Q: What does PBEsol give for tantalum replacing nickel at a Σ9 (221)/[1-10] symmetrical tilt grain boundary in NiAl with the CsCl structure (1.35 solute atoms/nm²) (remark: not checked against measurements; a lower structure may exist)?
A: The E<sub>seg</sub> at the most stable site vs. the same site type in bulk NiAl (negative if bound) is -1.29 eV.